We ran HSE06 on a potassium substitutional on zirconium in ordered Hf₀.₅Zr₀.₅O₂ (No. 4) (atomically ordered alloy) and found that its K–O nearest-neighbour bond length for charge -2 is 2.32 Å, its Δr(K) from the lattice site, q = -2 is 0.17 Å, its K–O nearest-neighbour bond length for charge -3 is 2.29 Å and its Δr(K) from the lattice site, q = -3 is 0.09 Å.
When the aqueous cleavage of the Si-Ge bond of SiH2-Ge on an edge of a ten-atom cage cut from silicon and capped with H, as on a (100) face, with Si elsewhere (a cluster model of SiGe) by HF (3 further explicit waters, etchant at 1 mol/L, associative path) is calculated with ωB97M-V/SMD//B3LYP-D4 (remark: this method missed its lab check; rough, as its top isn't a saddle; ωB97M-V's barriers for Ge and SiGe are far above those from measured etch rates), the ΔG‡ at 25 °C (maximum rise in G from the reactants or any prior minimum) is 94.6 kJ mol⁻¹, the common logarithm of the transition-state theory (TST) rate per bond per second in 1 molar etchant at 25 °C is -3.8 and the Eyring log(k2/M⁻¹ s⁻¹) per bond at 25 °C and infinite dilution is -3.8.